SiO2 (C2221), +4.5% uniaxial strain along [001] by HSE06+BSE (remark: doubtful: the cell's symmetry or starting geometry may have kept it from a lower structure) => binding energy of the lowest zero-momentum exciton 1.385 eV, n(589 nm) with excitonic effects 1.534; vs observed: unstrained SiO2 (amorphous, fused quartz): refractive index 1.46 (visible); unstrained SiO2 (α-quartz, P3121): exciton binding energy 0.6 eV (single crystal, approximate, absorption edge minus first exciton peak)
RbSc<sub>2</sub>Cl<sub>7</sub> (Cmmm) by G0W0+BSE => binding energy of the lowest zero-momentum exciton 0.935 eV, n(589 nm) with excitonic effects 1.871